Relaxed structures from a DFT study of CH3CH(CH3)OH adsorbed on Ru(0001) precovered with 1.9 (MeCp) per nm²

They can include metastable forms and reference structures, such as a clean host or a free molecule. Learned potentials proposed many of the starting structures, and made any amorphous part.

A slab (C21H29ORu100), relaxed in rev-vdW-DF2 with the first 50 atoms held:
151
Lattice="13.5531 0 0 -6.7765 11.7373 0 0 0 25" pbc="T T F"
Ru 0 1.565 6
Ru 2.711 1.565 6
Ru 5.421 1.565 6
Ru 8.132 1.565 6
Ru 10.842 1.565 6
Ru -1.355 3.912 6
Ru 1.355 3.912 6
Ru 4.066 3.912 6
Ru 6.777 3.912 6
Ru 9.487 3.912 6
Ru -2.711 6.26 6
Ru 0 6.26 6
Ru 2.711 6.26 6
Ru 5.421 6.26 6
Ru 8.132 6.26 6
Ru -4.066 8.607 6
Ru -1.355 8.607 6
Ru 1.355 8.607 6
Ru 4.066 8.607 6
Ru 6.776 8.607 6
Ru -5.421 10.955 6
Ru -2.711 10.955 6
Ru 0 10.955 6
Ru 2.711 10.955 6
Ru 5.421 10.955 6
Ru 1.355 0.782 8.138
Ru 4.066 0.782 8.138
Ru 6.777 0.782 8.138
Ru 9.487 0.782 8.138
Ru 12.198 0.782 8.138
Ru 0 3.13 8.138
Ru 2.711 3.13 8.138
Ru 5.421 3.13 8.138
Ru 8.132 3.13 8.138
Ru 10.843 3.13 8.138
Ru -1.355 5.477 8.138
Ru 1.355 5.477 8.138
Ru 4.066 5.477 8.138
Ru 6.777 5.477 8.138
Ru 9.487 5.477 8.138
Ru -2.711 7.825 8.138
Ru 0 7.825 8.138
Ru 2.711 7.825 8.138
Ru 5.421 7.825 8.138
Ru 8.132 7.825 8.138
Ru -4.066 10.172 8.138
Ru -1.355 10.172 8.138
Ru 1.355 10.172 8.138
Ru 4.066 10.172 8.138
Ru 6.777 10.172 8.138
Ru 10.845 1.562 10.237
Ru 0.005 1.566 10.277
Ru 2.717 1.565 10.267
Ru 5.416 1.57 10.261
Ru 8.135 1.57 10.265
Ru -1.362 3.918 10.283
Ru 1.366 3.912 10.262
Ru 4.061 3.907 10.267
Ru 6.774 3.911 10.278
Ru 9.476 3.912 10.273
Ru -2.72 6.267 10.286
Ru -0.007 6.271 10.275
Ru 2.705 6.258 10.271
Ru 5.418 6.261 10.285
Ru 8.13 6.263 10.263
Ru -4.07 8.613 10.259
Ru -1.36 8.613 10.261
Ru 1.357 8.613 10.259
Ru 4.068 8.607 10.289
Ru 6.773 8.607 10.264
Ru -2.707 10.948 10.274
Ru 5.416 10.945 10.284
Ru -5.422 10.953 10.291
Ru 0.007 10.958 10.274
Ru 2.716 10.951 10.305
Ru 1.369 0.745 12.326
Ru 4.083 0.792 12.323
Ru 6.746 0.819 12.317
Ru 12.229 0.759 12.319
Ru 0.003 3.113 12.338
Ru 5.408 3.126 12.323
Ru -1.387 5.487 12.314
Ru 4.094 5.492 12.316
Ru 6.758 5.493 12.325
Ru 9.464 5.507 12.321
Ru 2.719 7.814 12.322
Ru 5.435 7.805 12.335
Ru 8.112 7.816 12.329
Ru -4.108 10.174 12.329
Ru 1.364 10.166 12.332
Ru 6.798 10.176 12.33
Ru 9.474 0.783 12.359
Ru 10.82 3.135 12.363
Ru 1.384 5.474 12.378
Ru -2.723 7.827 12.439
Ru -0.002 7.821 12.369
Ru 4.065 10.134 12.393
Ru -1.357 10.206 12.38
Ru 2.726 3.12 12.458
Ru 8.102 3.156 12.46
C 10.434 1.706 14.404
C 0.335 4.55 14.416
C -0.355 9.354 14.421
C 9.11 1.109 14.464
C 8.15 2.231 14.536
C 1.77 2.701 14.53
C 0.353 3.095 14.457
C 10.319 3.158 14.472
C 1.694 5.051 14.5
C -1.956 7.638 14.534
C -0.498 7.903 14.47
C -2.644 8.9 14.517
C -1.654 9.998 14.514
C 8.872 3.474 14.573
C 2.597 3.876 14.594
H 5.38 10.54 14.576
H 11.327 1.159 14.72
H -0.54 5.136 14.714
H 0.562 9.865 14.734
O 4.434 10.322 14.764
H 2.084 1.732 14.926
H 5.121 7.622 14.873
H -3.653 9.042 14.913
H 3.974 0.024 15.034
H 8.941 0.155 14.967
H 7.153 2.124 14.968
H -0.422 2.52 14.968
H 11.051 3.755 15.025
H 8.881 5.614 14.98
H 1.948 5.985 15.008
H -2.372 6.745 15.005
H 0.215 7.296 15.035
H 2.654 8.403 15.04
H 4.496 4.811 15.072
H 5.734 0.216 15.204
H 7.313 4.826 15.238
H 4.481 3.043 15.26
C 8.401 4.685 15.336
C -1.874 11.244 15.334
C 3.876 3.954 15.385
H 6.396 8.629 15.611
C 5.37 8.255 15.747
C 4.371 9.389 15.888
C 2.94 8.902 15.985
H 2.248 9.738 16.164
H 8.647 4.566 16.41
H -1.954 10.992 16.409
H 3.643 4.075 16.461
H 5.347 7.618 16.646
H 2.836 8.185 16.812
H 4.617 9.987 16.787

A slab (C21H29ORu100), relaxed in rev-vdW-DF2 with the first 50 atoms held:
151
Lattice="13.5531 0 0 -6.7765 11.7373 0 0 0 25" pbc="T T F"
Ru 0 1.565 6
Ru 2.711 1.565 6
Ru 5.421 1.565 6
Ru 8.132 1.565 6
Ru 10.842 1.565 6
Ru -1.355 3.912 6
Ru 1.355 3.912 6
Ru 4.066 3.912 6
Ru 6.777 3.912 6
Ru 9.487 3.912 6
Ru -2.711 6.26 6
Ru 0 6.26 6
Ru 2.711 6.26 6
Ru 5.421 6.26 6
Ru 8.132 6.26 6
Ru -4.066 8.607 6
Ru -1.355 8.607 6
Ru 1.355 8.607 6
Ru 4.066 8.607 6
Ru 6.776 8.607 6
Ru -5.421 10.955 6
Ru -2.711 10.955 6
Ru 0 10.955 6
Ru 2.711 10.955 6
Ru 5.421 10.955 6
Ru 1.355 0.782 8.138
Ru 4.066 0.782 8.138
Ru 6.777 0.782 8.138
Ru 9.487 0.782 8.138
Ru 12.198 0.782 8.138
Ru 0 3.13 8.138
Ru 2.711 3.13 8.138
Ru 5.421 3.13 8.138
Ru 8.132 3.13 8.138
Ru 10.843 3.13 8.138
Ru -1.355 5.477 8.138
Ru 1.355 5.477 8.138
Ru 4.066 5.477 8.138
Ru 6.777 5.477 8.138
Ru 9.487 5.477 8.138
Ru -2.711 7.825 8.138
Ru 0 7.825 8.138
Ru 2.711 7.825 8.138
Ru 5.421 7.825 8.138
Ru 8.132 7.825 8.138
Ru -4.066 10.172 8.138
Ru -1.355 10.172 8.138
Ru 1.355 10.172 8.138
Ru 4.066 10.172 8.138
Ru 6.777 10.172 8.138
Ru 4.067 3.912 10.248
Ru -1.357 8.609 10.245
Ru 0.002 1.568 10.286
Ru 2.702 1.566 10.265
Ru 5.415 1.57 10.287
Ru 8.129 1.571 10.27
Ru 10.832 1.559 10.263
Ru -1.36 3.921 10.273
Ru 1.358 3.921 10.265
Ru 6.777 3.921 10.268
Ru 9.481 3.911 10.27
Ru -2.719 6.261 10.29
Ru -0.004 6.254 10.275
Ru 2.712 6.255 10.28
Ru 5.421 6.258 10.278
Ru 8.138 6.262 10.288
Ru -4.065 8.612 10.264
Ru 1.36 8.609 10.276
Ru 4.064 8.608 10.267
Ru 6.773 8.612 10.276
Ru 5.415 10.945 10.271
Ru -5.422 10.954 10.287
Ru -2.719 10.954 10.267
Ru -0.007 10.964 10.268
Ru 2.72 10.96 10.258
Ru 1.322 0.786 12.322
Ru 4.075 0.812 12.319
Ru 6.744 0.825 12.328
Ru 12.229 0.799 12.316
Ru -0.033 3.117 12.326
Ru 5.454 3.118 12.334
Ru 8.109 3.137 12.328
Ru 10.862 3.124 12.315
Ru -1.362 5.451 12.32
Ru 6.784 5.486 12.324
Ru -0.007 7.821 12.307
Ru 2.71 7.816 12.315
Ru 5.462 7.835 12.322
Ru 8.097 7.836 12.325
Ru 1.353 10.167 12.341
Ru 6.764 10.172 12.331
Ru 9.512 0.796 12.375
Ru 2.699 3.134 12.374
Ru 9.475 5.44 12.379
Ru 4.088 5.491 12.391
Ru -2.713 7.818 12.386
Ru -4.093 10.195 12.447
Ru -1.376 10.186 12.351
Ru 1.316 5.5 12.465
Ru 4.074 10.165 12.465
C 3.818 4.373 14.45
C -1.837 8.63 14.439
C 1.62 11.51 14.415
C 9.73 0.348 14.489
C 2.533 3.672 14.478
H 10.465 4.565 14.5
C 3.59 5.801 14.484
C 2.122 5.999 14.52
C -3.198 8.158 14.495
C -4.065 9.351 14.547
C 3.157 9.741 14.534
C -1.825 10.094 14.463
C 1.717 10.062 14.464
C 1.478 4.71 14.569
C -3.24 10.524 14.559
C 3.916 10.962 14.59
H 7.496 0.328 14.703
O 9.682 5.132 14.727
H 8.346 3.534 14.817
H 4.75 3.905 14.781
H -0.984 8.023 14.761
H 3.754 0.926 14.85
H -3.48 7.202 14.934
H 9.917 1.288 15.014
H 2.42 2.744 15.046
H -0.279 3.517 15.034
H 7.129 5.688 14.963
H 4.289 6.495 14.957
H 1.668 6.888 14.968
H 3.527 8.806 14.962
H -5.068 9.326 14.977
H 0.965 9.443 14.958
H -1.058 10.639 15.022
H 2.106 0.304 15.149
H 12.544 0.261 15.057
H -0.506 5.267 15.249
C 3.177 0.07 15.252
H 5.839 10.234 15.273
C 0.221 4.447 15.358
C 5.188 11.116 15.381
C 8.731 4.337 15.491
C 7.59 5.255 15.87
H -3.354 11.73 16.33
H 10.295 3.099 16.354
H 0.474 4.34 16.431
H 6.818 4.696 16.42
H 7.949 6.083 16.504
H 4.945 11.244 16.454
C 9.443 3.716 16.681
H 8.753 3.071 17.245
H 9.823 4.499 17.356

A slab (C21H29ORu100), relaxed in rev-vdW-DF2 with the first 50 atoms held:
151
Lattice="13.5531 0 0 -6.7765 11.7373 0 0 0 25" pbc="T T F"
Ru 0 1.565 6
Ru 2.711 1.565 6
Ru 5.421 1.565 6
Ru 8.132 1.565 6
Ru 10.842 1.565 6
Ru -1.355 3.912 6
Ru 1.355 3.912 6
Ru 4.066 3.912 6
Ru 6.777 3.912 6
Ru 9.487 3.912 6
Ru -2.711 6.26 6
Ru 0 6.26 6
Ru 2.711 6.26 6
Ru 5.421 6.26 6
Ru 8.132 6.26 6
Ru -4.066 8.607 6
Ru -1.355 8.607 6
Ru 1.355 8.607 6
Ru 4.066 8.607 6
Ru 6.776 8.607 6
Ru -5.421 10.955 6
Ru -2.711 10.955 6
Ru 0 10.955 6
Ru 2.711 10.955 6
Ru 5.421 10.955 6
Ru 1.355 0.782 8.138
Ru 4.066 0.782 8.138
Ru 6.777 0.782 8.138
Ru 9.487 0.782 8.138
Ru 12.198 0.782 8.138
Ru 0 3.13 8.138
Ru 2.711 3.13 8.138
Ru 5.421 3.13 8.138
Ru 8.132 3.13 8.138
Ru 10.843 3.13 8.138
Ru -1.355 5.477 8.138
Ru 1.355 5.477 8.138
Ru 4.066 5.477 8.138
Ru 6.777 5.477 8.138
Ru 9.487 5.477 8.138
Ru -2.711 7.825 8.138
Ru 0 7.825 8.138
Ru 2.711 7.825 8.138
Ru 5.421 7.825 8.138
Ru 8.132 7.825 8.138
Ru -4.066 10.172 8.138
Ru -1.355 10.172 8.138
Ru 1.355 10.172 8.138
Ru 4.066 10.172 8.138
Ru 6.777 10.172 8.138
Ru 4.067 3.912 10.248
Ru -1.357 8.609 10.246
Ru 0.002 1.568 10.286
Ru 2.702 1.566 10.265
Ru 5.416 1.569 10.287
Ru 8.129 1.571 10.27
Ru 10.833 1.559 10.263
Ru -1.36 3.921 10.273
Ru 1.358 3.921 10.265
Ru 6.777 3.92 10.268
Ru 9.481 3.911 10.27
Ru -2.719 6.261 10.291
Ru -0.004 6.254 10.275
Ru 2.712 6.255 10.28
Ru 5.421 6.258 10.278
Ru 8.138 6.262 10.289
Ru -4.065 8.612 10.265
Ru 1.359 8.609 10.276
Ru 4.064 8.607 10.267
Ru 6.773 8.611 10.276
Ru 5.416 10.945 10.271
Ru -5.422 10.954 10.287
Ru -2.719 10.954 10.266
Ru -0.006 10.964 10.267
Ru 2.721 10.96 10.258
Ru 1.322 0.786 12.322
Ru 4.076 0.812 12.32
Ru 6.743 0.824 12.328
Ru 12.23 0.799 12.316
Ru -0.032 3.117 12.326
Ru 5.454 3.118 12.333
Ru 8.109 3.136 12.328
Ru 10.862 3.124 12.315
Ru -1.362 5.451 12.321
Ru 6.784 5.486 12.323
Ru -0.007 7.821 12.307
Ru 2.71 7.816 12.315
Ru 5.462 7.834 12.322
Ru 8.098 7.835 12.326
Ru 1.352 10.167 12.342
Ru 6.764 10.172 12.331
Ru 9.513 0.795 12.373
Ru 2.699 3.134 12.374
Ru 9.475 5.44 12.379
Ru 4.089 5.491 12.392
Ru -2.713 7.817 12.39
Ru -4.093 10.195 12.445
Ru -1.376 10.186 12.35
Ru 1.316 5.5 12.466
Ru 4.074 10.164 12.465
C 3.822 4.376 14.45
C -1.852 8.611 14.443
C 1.613 11.5 14.415
C 9.721 0.345 14.487
C 2.538 3.672 14.477
H 10.476 4.573 14.498
C 3.591 5.804 14.485
C 2.123 5.999 14.52
C -3.219 8.158 14.498
C -4.072 9.361 14.547
C 3.159 9.738 14.534
C -1.823 10.077 14.461
C 1.717 10.053 14.465
C 1.481 4.708 14.569
C -3.232 10.523 14.556
C 3.912 10.963 14.589
H 7.487 0.314 14.703
O 9.684 5.127 14.729
H 3.781 0.927 14.833
H 8.371 3.509 14.807
H 4.755 3.91 14.781
H -1.007 7.996 14.77
H -3.515 7.204 14.934
H 9.903 1.283 15.015
H 2.428 2.745 15.046
H -0.273 3.511 15.033
H 7.125 5.645 14.973
H 4.289 6.499 14.957
H 1.667 6.886 14.969
H 3.533 8.805 14.962
H -5.075 9.35 14.978
H 0.967 9.428 14.956
H -1.052 10.613 15.024
H 2.13 0.318 15.145
H 12.534 0.271 15.054
C 3.2 0.076 15.243
H -0.502 5.261 15.25
H 5.838 10.245 15.273
C 0.226 4.442 15.357
C 5.184 11.124 15.38
C 8.746 4.312 15.488
C 7.593 5.211 15.876
H 3.451 0.004 16.32
H 10.328 3.089 16.339
H 0.479 4.334 16.43
H 6.829 4.635 16.42
H 7.939 6.037 16.518
H 4.939 11.253 16.452
C 9.468 3.692 16.672
H 8.788 3.032 17.231
H 9.838 4.473 17.353

A slab (C21H29ORu100), relaxed in rev-vdW-DF2 with the first 50 atoms held:
151
Lattice="13.5531 0 0 -6.7765 11.7373 0 0 0 25" pbc="T T F"
Ru 0 1.565 6
Ru 2.711 1.565 6
Ru 5.421 1.565 6
Ru 8.132 1.565 6
Ru 10.842 1.565 6
Ru -1.355 3.912 6
Ru 1.355 3.912 6
Ru 4.066 3.912 6
Ru 6.777 3.912 6
Ru 9.487 3.912 6
Ru -2.711 6.26 6
Ru 0 6.26 6
Ru 2.711 6.26 6
Ru 5.421 6.26 6
Ru 8.132 6.26 6
Ru -4.066 8.607 6
Ru -1.355 8.607 6
Ru 1.355 8.607 6
Ru 4.066 8.607 6
Ru 6.776 8.607 6
Ru -5.421 10.955 6
Ru -2.711 10.955 6
Ru 0 10.955 6
Ru 2.711 10.955 6
Ru 5.421 10.955 6
Ru 1.355 0.782 8.138
Ru 4.066 0.782 8.138
Ru 6.777 0.782 8.138
Ru 9.487 0.782 8.138
Ru 12.198 0.782 8.138
Ru 0 3.13 8.138
Ru 2.711 3.13 8.138
Ru 5.421 3.13 8.138
Ru 8.132 3.13 8.138
Ru 10.843 3.13 8.138
Ru -1.355 5.477 8.138
Ru 1.355 5.477 8.138
Ru 4.066 5.477 8.138
Ru 6.777 5.477 8.138
Ru 9.487 5.477 8.138
Ru -2.711 7.825 8.138
Ru 0 7.825 8.138
Ru 2.711 7.825 8.138
Ru 5.421 7.825 8.138
Ru 8.132 7.825 8.138
Ru -4.066 10.172 8.138
Ru -1.355 10.172 8.138
Ru 1.355 10.172 8.138
Ru 4.066 10.172 8.138
Ru 6.777 10.172 8.138
Ru 10.848 1.559 10.24
Ru 0.006 1.566 10.27
Ru 2.712 1.565 10.267
Ru 5.419 1.571 10.259
Ru 8.136 1.571 10.267
Ru -1.362 3.918 10.284
Ru 1.365 3.913 10.262
Ru 4.061 3.906 10.269
Ru 6.773 3.91 10.278
Ru 9.477 3.91 10.273
Ru -2.718 6.268 10.286
Ru -0.006 6.273 10.277
Ru 2.705 6.256 10.268
Ru 5.417 6.262 10.284
Ru 8.13 6.265 10.269
Ru -4.074 8.616 10.252
Ru -1.359 8.612 10.26
Ru 1.355 8.612 10.264
Ru 4.07 8.61 10.276
Ru 6.774 8.606 10.275
Ru -2.711 10.946 10.279
Ru 5.421 10.947 10.283
Ru -5.423 10.956 10.297
Ru 0.005 10.96 10.274
Ru 2.714 10.954 10.29
Ru 1.375 0.76 12.322
Ru 4.081 0.793 12.321
Ru 6.75 0.819 12.318
Ru 12.212 0.762 12.317
Ru 0 3.111 12.34
Ru 5.406 3.124 12.323
Ru -1.386 5.487 12.314
Ru 4.095 5.495 12.318
Ru 6.753 5.496 12.327
Ru 9.469 5.503 12.32
Ru 2.74 7.832 12.33
Ru 5.407 7.81 12.336
Ru 8.12 7.79 12.32
Ru 4.057 10.139 12.335
Ru -4.082 10.181 12.324
Ru 1.39 10.162 12.336
Ru 9.486 0.772 12.378
Ru 10.82 3.133 12.366
Ru 1.382 5.475 12.377
Ru -2.723 7.83 12.439
Ru -0.004 7.824 12.37
Ru -1.353 10.208 12.376
Ru 6.775 10.169 12.377
Ru 2.722 3.119 12.462
Ru 8.098 3.16 12.457
C 10.401 1.711 14.415
C 0.345 4.575 14.421
C -0.332 9.34 14.431
C 9.071 1.126 14.475
C 8.122 2.259 14.534
C 1.757 2.708 14.531
C 0.344 3.118 14.46
C 10.301 3.166 14.471
C 1.708 5.059 14.501
C -1.966 7.653 14.533
C -0.503 7.895 14.476
C -2.632 8.931 14.511
C -1.62 10.009 14.514
C 8.857 3.496 14.567
C 2.598 3.873 14.594
H 11.293 1.169 14.739
H -0.526 5.168 14.717
H 6.488 9.058 14.749
H 0.599 9.829 14.745
O 6.989 9.899 14.658
H 2.063 1.737 14.929
H -3.639 9.09 14.907
H 4.047 0.067 15.011
H 13.232 0.089 15.024
H 8.88 0.182 14.99
H 7.125 2.166 14.97
H -0.439 2.56 14.979
H 11.036 3.758 15.027
H 8.89 5.635 14.976
H 1.979 5.996 14.993
H -2.398 6.772 15.011
H 0.202 7.274 15.032
H 4.503 4.788 15.091
H 5.807 0.209 15.213
H 7.312 4.867 15.225
H 4.473 3.017 15.257
C 8.396 4.711 15.328
H 4.416 10.415 15.261
C -1.822 11.259 15.329
C 3.876 3.932 15.39
C 6.501 10.892 15.616
C 5.116 10.518 16.109
H -5.032 11.265 16.291
H 8.635 4.589 16.403
H -1.926 11.012 16.404
H 3.639 4.041 16.467
H 5.143 9.559 16.654
C -6.019 11.039 16.72
H 4.729 11.286 16.795
H 7.615 10.111 17.306
H 0.478 0.121 17.399
